Calculated properties

With HSE, we obtain for a lead-on-zirconium substitution in baddeleyite (ZrO2) (charge -1, spin 1/2, about C1 symmetry) (remark: this charge is never the stable one) a net spin on all the O atoms of 0.61 electrons, a net spin on all the Pb atoms of 0.34 electrons and a net spin on all the Zr atoms of 0.05 electrons.